| Formula | Symmetry | Method | ΔHf [eV atom⁻¹] | experimental value |
|---|---|---|---|---|
| HfSiO4 | C2 | MACE-MPA-0 (machine-learned potential) | -3.15 | HfSiO4 (hafnon (zircon structure), I41/amd): formation enthalpy -2050.6 kJ/mol (298 K, drop solution calorimetry) |